Relaxed structures from a DFT study of dicobalt hexacarbonyl tert-butylacetylene adsorbed on fluorinated α-Al2O3(0001), with 15.3 bridging F per nm²

They can include metastable forms and reference structures, such as a clean host or a free molecule. Learned potentials proposed many of the starting structures, and made any amorphous part.

A slab (Al42C12Co2F42H10O48), relaxed in r2SCAN+rVV10 with the first 28 atoms held:
156
Lattice="12.5758 0 0 -6.2879 10.891 0 0 0 30" pbc="T T F"
F 10.91 0.639 5
F 1.387 1.123 5.001
F 3.873 1.349 5.001
F 6.419 2.195 5.001
F 9.472 2.679 5
F -0.618 2.905 5
F 1.928 3.751 5
F 4.981 4.235 5
F 7.466 4.461 5
F -2.563 5.307 5
F 0.489 5.791 5
F 2.975 6.017 5
F 5.521 6.863 5
F -4.002 7.347 5
F -1.516 7.573 5
F 1.03 8.419 5.001
F 4.082 8.903 5
F 6.568 9.129 5
F -3.462 9.975 5
F -0.409 10.459 5
F 2.077 10.684 5
Al 5.391 1.038 5.824
Al 0.899 2.593 5.824
Al 8.984 4.149 5.824
Al 4.492 5.705 5.824
Al 0.001 7.261 5.824
Al -4.49 8.817 5.824
Al 3.594 10.373 5.824
Al 2.696 0.518 6.153
Al 10.779 2.075 6.152
Al 6.289 3.631 6.153
Al 1.797 5.187 6.152
Al -2.694 6.743 6.152
Al 5.39 8.298 6.152
Al 0.899 9.854 6.153
O 4.28 0.076 7.067
O 6.778 0.556 7.067
O 9.604 0.924 7.066
O -0.212 1.632 7.065
O 2.287 2.112 7.066
O 5.114 2.48 7.066
O 7.873 3.188 7.066
O 10.371 3.668 7.065
O 0.622 4.035 7.065
O 3.381 4.744 7.065
O 5.88 5.224 7.066
O 8.706 5.592 7.065
O -1.11 6.3 7.064
O 1.389 6.78 7.066
O 4.215 7.148 7.066
O 6.975 7.856 7.066
O -3.103 8.336 7.066
O -0.276 8.704 7.067
O 2.483 9.412 7.067
O 4.981 9.891 7.065
O -4.768 10.259 7.066
Al 0 0 7.876
Al 8.085 1.556 7.884
Al 3.594 3.112 7.879
Al -0.897 4.669 7.877
Al 7.187 6.224 7.882
Al 2.696 7.779 7.884
Al -1.796 9.335 7.883
Al 5.392 1.037 8.427
Al 0.9 2.593 8.424
Al 8.982 4.15 8.425
Al 4.493 5.705 8.425
Al 0.001 7.263 8.426
Al -4.491 8.815 8.425
Al 3.592 10.371 8.426
O 8.362 0.114 9.244
O 11.189 0.482 9.239
O 1.113 0.961 9.241
O 3.87 1.668 9.241
O 6.697 2.039 9.243
O 9.196 2.518 9.242
O -0.621 3.224 9.239
O 2.206 3.594 9.241
O 4.706 4.073 9.241
O 7.463 4.781 9.242
O -2.287 5.15 9.239
O 0.214 5.629 9.237
O 2.974 6.336 9.241
O 5.799 6.706 9.242
O 8.298 7.184 9.242
O -1.52 7.892 9.242
O 1.308 8.262 9.243
O 3.807 8.741 9.243
O 6.565 9.447 9.241
O -3.185 9.817 9.242
O -0.685 10.296 9.244
Al 2.698 0.516 10.158
Al 10.776 2.076 10.156
Al 6.29 3.631 10.165
Al 1.8 5.19 10.157
Al -2.696 6.744 10.163
Al 5.389 8.295 10.164
Al 0.899 9.854 10.168
Al 8.085 1.557 10.483
Al 3.598 3.112 10.473
Al -0.9 4.672 10.469
Al 7.186 6.223 10.478
Al 2.695 7.779 10.484
Al -1.794 9.335 10.481
Al 6.288 10.886 10.467
F 7.056 0.401 11.312
F 9.604 1.244 11.31
F -0.486 1.464 11.305
F 2.565 1.957 11.308
F 5.109 2.8 11.309
F 7.601 3.028 11.31
F -1.917 3.512 11.31
F 0.617 4.359 11.302
F 3.105 4.575 11.311
F 6.156 5.07 11.311
F 8.701 5.909 11.311
F -1.386 6.135 11.307
F 1.664 6.62 11.306
F 4.213 7.464 11.31
F 6.703 7.694 11.31
F -2.827 8.181 11.311
F -0.28 9.021 11.312
F 2.212 9.25 11.312
F 5.26 9.737 11.311
F -4.777 10.583 11.313
F -2.287 10.804 11.311
H 0.829 2.607 12.799
H 11.699 0.268 13.789
C 0.832 2.731 13.865
O -0.089 6.502 13.969
H -4.604 10.702 13.96
O 4.362 1.723 14.095
O 3.105 5.904 14.065
O 9.694 3.12 14.156
C -0.145 5.448 14.407
C 3.503 2.348 14.519
C -1.832 3.374 14.531
C 2.743 4.901 14.477
C 11.666 0.189 14.877
C 0.684 2.056 15.013
C -4.739 10.645 15.042
Co 2.184 3.332 15.115
Co -0.227 3.8 15.086
H 5.203 10.034 15.141
H 10.82 0.774 15.24
H -4.968 9.61 15.306
H 2.489 0.026 15.524
C 0.406 0.669 15.51
C -0.493 3.999 16.838
C 2.499 3.37 16.871
C 0.294 0.616 17.031
H -0.524 1.245 17.386
H 6.387 10.484 17.357
H 1.217 0.953 17.506
O 2.697 3.386 17.995
O -0.654 4.121 17.962

A slab (Al42C12Co2F42H10O48), relaxed in r2SCAN+rVV10 with the first 28 atoms held:
156
Lattice="12.5758 0 0 -6.2879 10.891 0 0 0 30" pbc="T T F"
F 10.91 0.639 5
F 1.387 1.123 5.001
F 3.873 1.349 5.001
F 6.419 2.195 5.001
F 9.472 2.679 5
F -0.618 2.905 5
F 1.928 3.751 5
F 4.981 4.235 5
F 7.466 4.461 5
F -2.563 5.307 5
F 0.489 5.791 5
F 2.975 6.017 5
F 5.521 6.863 5
F -4.002 7.347 5
F -1.516 7.573 5
F 1.03 8.419 5.001
F 4.082 8.903 5
F 6.568 9.129 5
F -3.462 9.975 5
F -0.409 10.459 5
F 2.077 10.684 5
Al 5.391 1.038 5.824
Al 0.899 2.593 5.824
Al 8.984 4.149 5.824
Al 4.492 5.705 5.824
Al 0.001 7.261 5.824
Al -4.49 8.817 5.824
Al 3.594 10.373 5.824
Al 2.696 0.519 6.152
Al 10.78 2.075 6.152
Al 6.289 3.631 6.153
Al 1.797 5.187 6.152
Al -2.694 6.742 6.152
Al 5.39 8.298 6.152
Al 0.899 9.854 6.153
O 4.28 0.076 7.066
O 6.778 0.556 7.066
O 9.605 0.924 7.065
O -0.212 1.632 7.065
O 2.287 2.112 7.066
O 5.114 2.48 7.066
O 7.873 3.188 7.065
O 10.372 3.668 7.065
O 0.622 4.035 7.066
O 3.381 4.743 7.065
O 5.88 5.224 7.066
O 8.706 5.592 7.066
O -1.11 6.3 7.066
O 1.388 6.779 7.066
O 4.215 7.147 7.066
O 6.975 7.856 7.066
O -3.103 8.336 7.066
O -0.276 8.703 7.066
O 2.484 9.411 7.066
O 4.982 9.89 7.065
O -4.768 10.259 7.066
Al 0 0 7.877
Al 8.085 1.556 7.882
Al 3.594 3.112 7.88
Al -0.898 4.669 7.88
Al 7.187 6.224 7.883
Al 2.696 7.779 7.882
Al -1.795 9.335 7.882
Al 5.392 1.037 8.426
Al 0.899 2.594 8.424
Al 8.982 4.15 8.425
Al 4.494 5.706 8.425
Al 0 7.262 8.427
Al -4.49 8.815 8.425
Al 3.592 10.371 8.425
O 8.361 0.113 9.242
O 11.189 0.481 9.238
O 1.113 0.962 9.242
O 3.87 1.669 9.24
O 6.698 2.039 9.242
O 9.196 2.518 9.239
O -0.621 3.224 9.242
O 2.206 3.594 9.242
O 4.706 4.074 9.242
O 7.463 4.781 9.242
O -2.286 5.15 9.242
O 0.214 5.628 9.239
O 2.973 6.336 9.24
O 5.799 6.706 9.243
O 8.299 7.184 9.242
O -1.52 7.893 9.242
O 1.308 8.262 9.242
O 3.808 8.74 9.243
O 6.565 9.447 9.242
O -3.185 9.818 9.242
O -0.685 10.297 9.242
Al 2.698 0.518 10.154
Al 10.776 2.075 10.155
Al 6.291 3.631 10.166
Al 1.798 5.189 10.158
Al -2.695 6.743 10.168
Al 5.39 8.295 10.166
Al 0.899 9.854 10.166
Al 8.084 1.555 10.478
Al 3.6 3.116 10.475
Al -0.902 4.671 10.476
Al 7.188 6.222 10.48
Al 2.695 7.781 10.479
Al -1.795 9.334 10.478
Al 6.287 10.885 10.468
F 7.055 0.402 11.311
F 9.602 1.244 11.304
F -0.49 1.461 11.306
F 2.57 1.958 11.309
F 5.112 2.792 11.306
F 7.603 3.026 11.31
F -1.921 3.508 11.312
F 0.615 4.356 11.309
F 3.103 4.578 11.313
F 6.157 5.068 11.311
F 8.703 5.909 11.311
F -1.379 6.141 11.306
F 1.667 6.621 11.304
F 4.21 7.464 11.312
F 6.702 7.692 11.312
F -2.828 8.183 11.311
F -0.281 9.022 11.312
F 2.21 9.249 11.311
F 5.263 9.735 11.313
F -4.774 10.586 11.313
F -2.283 10.806 11.309
H 0.85 2.508 12.807
H 3.11 0.634 13.752
H -5.526 10.418 13.834
C 0.807 2.57 13.878
O 4.261 3.868 14.105
O -2.19 4.996 14.054
O 0.729 6.434 14.12
O 10.206 0.647 14.159
C 3.202 3.839 14.536
C -1.59 4.128 14.493
C 1.057 5.418 14.528
C 10.892 1.47 14.56
C 3.146 0.521 14.837
C -5.403 10.349 14.917
C 1.121 1.908 15
Co -0.65 2.758 15.139
Co 1.563 3.823 15.145
H -4.914 9.4 15.145
H -2.708 10.437 15.068
H 3.805 1.289 15.245
H 6.186 10.342 15.381
C 1.74 0.618 15.451
C -0.957 2.704 16.896
C 1.801 4.014 16.902
C 1.834 0.53 16.971
H -4.011 10.467 17.264
H 0.848 0.602 17.432
H 2.46 1.329 17.372
O -1.147 2.667 18.021
O 1.95 4.128 18.029
